Within LDA+U, cubic TiHfSrBaO6 in F-43m (-1.6% (001) biaxial strain) is found to have a calculated direct band gap of 2.708 eV.

Within r²SCAN, monoclinic Hf3C2N in C2/m (+2.25% (010) biaxial strain) is found to have a unit cell dimension a of 14.47 Å, a unit-cell edge length b of 3.217 Å, a c lattice constant of 6.653 Å, a mass density of 12.63 g/cc, a mean nearest-neighbour distance of 2.302 Å and a shortest Hf–neighbor distance in the first coordination shell of 2.285 Å.